Task: estimate the CCSD(T)//PBE0-D3(BJ) result for the gas-phase reaction [GaH2I]2 → 2 GaH2I (remark: not checked against measurements).
Answer: dissociation enthalpy at 298 K 94.4 kJ/mol

Task: estimate the ωB97M(2)//PBE0-D3(BJ) result for the gas-phase reaction [GaCl2(OAc)]2 → 2 GaCl2(OAc) (remark: not checked against measurements).
Answer: dissociation enthalpy at 298 K 103.3 kJ/mol

Q: What does ωB97M-V//PBE0-D3(BJ) give for the gas-phase reaction [GaH2(OEt)]2 → 2 GaH2(OEt) (remark: not checked against measurements)?
A: The dissociation enthalpy at 298 K is 191.9 kJ/mol, the Gibbs energy of reaction at 298 K and 1 bar is 131 kJ/mol, the Gibbs energy of reaction at 500 K and 1 bar is 88 kJ/mol and the Gibbs energy of reaction at 700 K and 1 bar is 46 kJ/mol.

Task: estimate the r2SCAN-D4//PBE0-D3(BJ) result for the gas-phase reaction [InMe3]2 → 2 InMe3.
Answer: dissociation enthalpy at 298 K 39.8 kJ/mol

Q: What does r2SCAN-D4//PBE0-D3(BJ) give for the gas-phase reaction [In(NEt2)3]2 → 2 In(NEt2)3 (remark: not checked against measurements)?
A: The dissociation enthalpy at 298 K is 167.4 kJ/mol.

Q: What does ωB97M-V//PBE0-D3(BJ) give for the gas-phase reaction [Sc(NCO)3]2 → 2 Sc(NCO)3 (remark: not checked against measurements)?
A: The dissociation enthalpy at 298 K is 221.2 kJ/mol, the Gibbs energy of reaction at 298 K and 1 bar is 165 kJ/mol, the Gibbs energy of reaction at 500 K and 1 bar is 124 kJ/mol and the Gibbs energy of reaction at 700 K and 1 bar is 84 kJ/mol.

Task: estimate the rev-vdW-DF2//PBE0-D3(BJ) result for the gas-phase reaction Co2(CO)8 → 2 Co(CO)4 (remark: not checked against measurements).
Answer: dissociation enthalpy at 298 K 146.6 kJ/mol

Q: What does CCSD(T)//PBE0-D3(BJ) give for the gas-phase reaction [InMe2F]2 → 2 InMe2F?
A: The dissociation enthalpy at 298 K is 195.4 kJ/mol.

Task: estimate the r2SCAN-D4//PBE0-D3(BJ) result for the gas-phase reaction [TaF5]2 → 2 TaF5 (remark: not checked against measurements).
Answer: dissociation enthalpy at 298 K 100.7 kJ/mol

Task: estimate the PBE0-D3(BJ) result for the gas-phase reaction [Al(SH)3]2 → 2 Al(SH)3 (remark: not checked against measurements).
Answer: dissociation enthalpy at 298 K 154.3 kJ/mol and reaction entropy at 298 K and 1 bar 182 J/(mol K)

Q: What does r2SCAN-D4//PBE0-D3(BJ) give for the gas-phase reaction [Zn(NHtBu)2]2 → 2 Zn(NHtBu)2 (remark: not checked against measurements)?
A: The dissociation enthalpy at 298 K is 155.0 kJ/mol.

Q: What does ωB97M(2)//PBE0-D3(BJ) give for the gas-phase reaction [GaMe2Br]2 → 2 GaMe2Br?
A: The dissociation enthalpy at 298 K is 101.0 kJ/mol.

Task: estimate the r2SCAN-D4//PBE0-D3(BJ) result for the gas-phase reaction [GaH2(SMe)]2 → 2 GaH2(SMe) (remark: not checked against measurements).
Answer: dissociation enthalpy at 298 K 149.7 kJ/mol

Q: What does PBE0-D3(BJ) give for the gas-phase reaction [BH2(OMe)]2 → 2 BH2(OMe) (remark: not checked against measurements)?
A: The dissociation enthalpy at 298 K is 50.7 kJ/mol and the reaction entropy at 298 K and 1 bar is 188 J/(mol K).

Task: estimate the r2SCAN-D4//PBE0-D3(BJ) result for the gas-phase reaction [V(NCO)4]2 → 2 V(NCO)4 (remark: not checked against measurements; a ground state's spin is unsure).
Answer: dissociation enthalpy at 298 K 57.5 kJ/mol

Q: What does CCSD(T)//PBE0-D3(BJ) give for the gas-phase reaction [BeMe2]2 → 2 BeMe2 (remark: not checked against measurements)?
A: The dissociation enthalpy at 298 K is 69.9 kJ/mol.

Q: What does r2SCAN+rVV10//PBE0-D3(BJ) give for the gas-phase reaction Hf2Cl8 → 2 HfCl4 (remark: not checked against measurements)?
A: The dissociation enthalpy at 298 K is 33.9 kJ/mol.

Q: What does CCSD(T)//PBE0-D3(BJ) give for the gas-phase reaction [AlFCl2]2 → 2 AlFCl2?
A: The dissociation enthalpy at 298 K is 191.4 kJ/mol.

Q: What does PBE0-D3(BJ) give for the gas-phase reaction [AlH2(OiPr)]2 → 2 AlH2(OiPr) (remark: not checked against measurements)?
A: The dissociation enthalpy at 298 K is 254.3 kJ/mol and the reaction entropy at 298 K and 1 bar is 213 J/(mol K).

Task: estimate the ωB97M-V//PBE0-D3(BJ) result for the gas-phase reaction [Pb(OEt)2]2 → 2 Pb(OEt)2 (remark: not checked against measurements).
Answer: dissociation enthalpy at 298 K 179.8 kJ/mol, Gibbs energy of reaction at 298 K and 1 bar 120 kJ/mol, Gibbs energy of reaction at 500 K and 1 bar 79 kJ/mol and Gibbs energy of reaction at 700 K and 1 bar 38 kJ/mol

Q: What does ωB97M(2)//PBE0-D3(BJ) give for the gas-phase reaction [LaEt3]2 → 2 LaEt3 (remark: not checked against measurements)?
A: The dissociation enthalpy at 298 K is 207.8 kJ/mol.

Task: estimate the r2SCAN-D4//PBE0-D3(BJ) result for the gas-phase reaction [SrMe2]2 → 2 SrMe2 (remark: not checked against measurements).
Answer: dissociation enthalpy at 298 K 224.1 kJ/mol

Task: estimate the CCSD(T)//PBE0-D3(BJ) result for the gas-phase reaction Ta3F15 → 3 TaF5 (remark: not checked against measurements).
Answer: dissociation enthalpy at 298 K 230.0 kJ/mol

Q: What does ωB97M-V//PBE0-D3(BJ) give for the gas-phase reaction [InH2(OiPr)]2 → 2 InH2(OiPr) (remark: not checked against measurements)?
A: The dissociation enthalpy at 298 K is 217.1 kJ/mol, the Gibbs energy of reaction at 298 K and 1 bar is 154 kJ/mol, the Gibbs energy of reaction at 500 K and 1 bar is 109 kJ/mol and the Gibbs energy of reaction at 700 K and 1 bar is 64 kJ/mol.